First-principles data

Calculations on V_O + S near the interface of a-SiO2 on a-InGaZnO4 (model 2) (z = 0.5 Å into amorphous InGaZnO4, with z = 0 at interface 1) with HSE06 (remark: one site in one model; the glass itself may hold the carrier; includes a wider rearrangement of the stack; an unsure charge correction; this method missed its lab check) yield a transition level above valence band of amorphous InGaZnO4 (+3/+2) of 0.87 eV. Calculations on an O vacancy near the interface of amorphous Al2O3 on amorphous InGaZnO4 (3.8 Å into the amorphous InGaZnO4 from interface 1, at a site bonded to 3 Ga) with HISS (remark: one site in one model; the glass itself may hold the carrier; a nearby site is lower; a lower state of another sort isn't counted; not converged with the cell's size; a lower structure may be missing; the same calculation in HSE06 missed its lab check) yield a transition level above valence band of amorphous InGaZnO4 (+2/0) of 3.53 eV.